amorphous In-Ga-Zn-O (In:Ga:Zn = 1:1:2), Ga atom (bonded to 4 O; to 5 O without the defect; 2.43 Å from the defect) at an O vacancy holding two H (charge +2; as one H on metal and a hydroxyl; the missing O was bonded to 1 In, 1 Ga and 2 Zn; nearest metals Zn at 2.0 Å, Zn at 2.0 Å, In at 2.2 Å, Ga at 2.4 Å and Zn at 3.4 Å); LAK on r2SCAN geometries (remark: such values missed their lab check; a learned potential made the glass); ⁷¹Ga C_Q -16.9 MHz